At the HSE06 hybrid DFT level, the SrAu2ZnGa (1 0 0) surface [I-4m2, tetragonal] (12.9 Å thin film) shows a computed electronic band gap of 0.00 eV.
According to r2SCAN meta-GGA, Ge2Si [P21, monoclinic] has a mean atomic volume of 20.0 Å3/atom.
At the B3PW91 level, CsRbS2 [Imm2] shows a computed maximum gap around the Fermi energy of 3.322 eV and a computed gap between the highest occupied and lowest unoccupied levels of 3.322 eV.
According to EAM (force field), Co2Pt5Ni3 [C2/m, monoclinic] has a VRH shear modulus G of 59.99 GPa, a modulus of elasticity (Hill average) of 165.1 GPa, a VRH Poisson's ratio of 0.376, a polycrystalline P-wave velocity of 4.266 km s⁻¹, a shear sound speed (polycrystalline) of 1.903 km s⁻¹ and a Debye characteristic temperature from elastic data of 273.8 K.